Computed values

The etch step (*Si)SiCl3 + *Si-Cl → *Si-*Si + SiCl4(g), where the two that stay were already bonded before the step (SiCl4 leaving, with a neighbour's Cl; once the site has reacted with 2 HCl) on (2×1) Si(100) with Cl on every dimer atom, one each (1.18 nm² slab cell) was studied in r²SCAN+rVV10 (remark: includes the strain of a crowded layer), where its zero-point energy correction to the barrier height equals -0.03 eV and its zero-point contribution to ΔE_rxn to the separated products equals -0.04 eV.

Within r²SCAN+rVV10, the etch step (*O)SiF3 + HF(g) + HF(g) → *OH + HF(g) + SiF4(g) (HF breaking the last Si-O back bond, with a second HF as the proton's relay; once the site has reacted with 1 HF) on amorphous SiO₂ surface bearing 4.1 OH per square nanometre (1.45 nm² cell, Si site starting with 1.56, 1.57 and 1.57 Å bonds to F and one 1.59 Å bond to O) (remark: one patch of a glass that a learned potential made; one site of one small amorphous model; the surface is metastable, as it has a lower form) is found to have a zero-point energy correction to the activation barrier, relative to the adsorbed state of -0.09 eV, a change in zero-point energy from the separated reactants to the transition state of 0.06 eV, a zero-point contribution to E_coads of both molecules before reaction of 0.16 eV and a ZPVE correction to ΔE_rxn (separated products relative to separated reactants) of 0.07 eV.